Computed values

Crystal  Space group  Functional  Heat of formation [eV per atom]
RuPt  R-3m  r²SCAN  -0.01
CrO4Pb2  P42/mbc, no. 135  r²SCAN  -1.62
Mg2GaB  P-3m1  r²SCAN  -0.10
L12 Pd3V  -  r²SCAN  -0.27